We ran rMS-RPBEl on beta-GaN (-2% (110) biaxial strain) and found that its calculated band gap E$_{g}$ is 1.81 eV. In the lab, unstrained GaN (zincblende, F-43m) shows a band gap of 3.3 eV (0 K).

We ran LDA on Al$_{3}$As$_{2}$Sb in Cmc2$_{1}$ and found that its calculated band gap E$_{g}$ is 1.11 eV.

When CaBr3 in P-1 is calculated with HSE06, the calculated band gap E$_{g}$ is 3.07 eV.

We ran r²SCAN+D3(BJ)-ATM on Zn$_{2}$Sn$_{2}$GeO$_{8}$ in C2 and found that its calculated band gap E$_{g}$ is 2.30 eV.